{"compound": "PuNpSr2N4", "space_group": "P2/m", "method": "r2SCAN", "net magnetic moment [μB/atom]": 0.9}
{"compound": "AlPtPdNi", "space_group": "I-4m2", "method": "r2SCAN", "net magnetic moment [μB/atom]": 0.1}
{"compound": "PuPdLi4O6", "space_group": "C2", "method": "r2SCAN+U", "net magnetic moment [μB/atom]": 0.0}
{"compound": "Cr3Fe2O12", "space_group": "P-1", "method": "r2SCAN+U", "net magnetic moment [μB/atom]": 0.0}
{"compound": "NiCrTa", "space_group": "Amm2", "method": "r2SCAN", "net magnetic moment [μB/atom]": 0.2}
{"compound": "RbCoScS3", "space_group": "P21/m", "method": "r2SCAN", "net magnetic moment [μB/atom]": 0.0}
{"compound": "Ti3FeRu4", "space_group": "P4/mmm", "method": "r2SCAN", "net magnetic moment [μB/atom]": 0.6}
{"compound": "Ni2Rh3O8", "space_group": "C2/m", "method": "r2SCAN+U", "net magnetic moment [μB/atom]": 0.0}
{"compound": "Pt2CuK2O6", "space_group": "C2/m", "method": "r2SCAN", "net magnetic moment [μB/atom]": 0.0}
{"compound": "PuNa2O4", "space_group": "Pbam", "method": "r2SCAN+U", "net magnetic moment [μB/atom]": 0.3}
{"compound": "FeMo12Si3", "space_group": "Pmmm", "method": "r2SCAN", "net magnetic moment [μB/atom]": 0.0}
{"compound": "NpCr2K2S6", "space_group": "C2/m", "method": "r2SCAN", "net magnetic moment [μB/atom]": 0.8}
{"compound": "Fr4NpO5", "space_group": "I4", "method": "r2SCAN+U", "net magnetic moment [μB/atom]": 0.1}
{"compound": "Zn4RhNi15", "space_group": "P4/mmm", "method": "r2SCAN", "net magnetic moment [μB/atom]": 0.4}
{"compound": "AlNiFeTa", "space_group": "F-43m", "method": "r2SCAN", "net magnetic moment [μB/atom]": 0.5}
{"compound": "Ru3ZrSc2Si3", "space_group": "Amm2", "method": "r2SCAN", "net magnetic moment [μB/atom]": 0.0}
{"compound": "Cr2V2Ti", "space_group": "Cmcm", "method": "r2SCAN", "net magnetic moment [μB/atom]": 0.0}
{"compound": "RuCdAc2O6", "space_group": "P21/c", "method": "r2SCAN", "net magnetic moment [μB/atom]": 0.2}
{"compound": "ThRb2F7", "space_group": "C2/c", "method": "r2SCAN", "net magnetic moment [μB/atom]": 0.1}
{"compound": "InRh6Mn5", "space_group": "Immm", "method": "r2SCAN", "net magnetic moment [μB/atom]": 0.0}
{"compound": "Fe2Ta11Se8", "space_group": "Pnnm", "method": "r2SCAN", "net magnetic moment [μB/atom]": 0.0}
{"compound": "Pt4PdRh", "space_group": "Fddd", "method": "r2SCAN", "net magnetic moment [μB/atom]": 0.4}
{"compound": "Hf2Sc6Y", "space_group": "P-6m2", "method": "r2SCAN", "net magnetic moment [μB/atom]": 0.1}
{"compound": "CoRuZnGe", "space_group": "F-43m", "method": "r2SCAN", "net magnetic moment [μB/atom]": 0.0}
{"compound": "Ni3Co", "space_group": "Pmm2", "method": "r2SCAN", "net magnetic moment [μB/atom]": 1.0, "experiment": "Ni3Co (Fm-3m): saturation moment per atom = 0.9 μB (extrapolated to 0 K and infinite field, magnetic induction)"}
{"compound": "KNiCl3", "space_group": "P63/mmc", "method": "r2SCAN+U", "net magnetic moment [μB/atom]": 0.0}
{"compound": "NpAcNa2Cl8", "space_group": "P2/m", "method": "r2SCAN+rVV10", "net magnetic moment [μB/atom]": 0.3}
{"compound": "Ba4Ir6O19", "space_group": "I23", "method": "r2SCAN", "net magnetic moment [μB/atom]": 0.0}
{"compound": "FeCoP2O7", "space_group": "P1", "method": "r2SCAN+U", "net magnetic moment [μB/atom]": 0.0}
{"compound": "Fe2Co3", "space_group": "R-3m", "method": "r2SCAN", "net magnetic moment [μB/atom]": 2.3}
{"compound": "PaHg3Se2Br6", "space_group": "C2/m", "method": "r2SCAN+rVV10", "net magnetic moment [μB/atom]": 0.0}
{"compound": "Pd2CuO5", "space_group": "C2/c", "method": "r2SCAN", "net magnetic moment [μB/atom]": 0.0}